formula  theory  remark  result
Cmcm HfSi2(010) deposited on I-42d MgGeAs2(001)  r2SCAN+rVV10  -  minimum distance across the interface d_min 2.34 Å
Pm-3m Cu3Au(100) on Fm-3m ZrN(100)  r2SCAN+rVV10  -  work of separation 2.44 J/m²; minimum distance across the interface d_min 2.08 Å; contact potential 2.49 eV
junction between GaP and GaP0.875As0.125 (substrate: GaP(001))  HSE06 + spin-orbit coupling  -  conduction band offset (GaP0.875As0.125 relative to GaP) -0.009 eV; valence band offset (GaP relative to GaP0.875As0.125) -0.115 eV; computed Eg(GaP) 2.218 eV; computed Eg(GaAs0.125P0.875) 2.095 eV
α-FeSi2 on Si(001), with segregated Ga  r2SCAN with HSE06 band edges  this method failed its lab check  n-SBH 0.73 eV; p-SBH 0.39 eV
crystalline Au3Cu on an amorphous Al2O3 substrate, with 7 interfacial O atoms per nm²  DFT-r2SCAN  a learned potential made the glass  separated-electrode WF 5.936 eV; work of separation W_sep without relaxation 1.882 J/m²
monolayer PdSe2 on Tl(0001)  r2SCAN+rVV10  -  ideal work of separation (unrelaxed) 0.572 J/m²; interlayer distance 2.717 Å; contact work function 3.621 eV; vacuum level with the sheet relative to that without it 0.820 eV
Fm-3m LiH(100) on P4/nmm NaMgAs(001)  r2SCAN+rVV10  -  work of separation 0.33 J/m²; minimum distance across the interface d_min 2.49 Å; interfacial dipole 0.39 eV
Ti5Si3/Si(111) Schottky junction, with Mg segregated at the interface  r2SCAN with HSE06 band edges  this method failed its lab check  n-SBH 0.33 eV; p-SBH 0.79 eV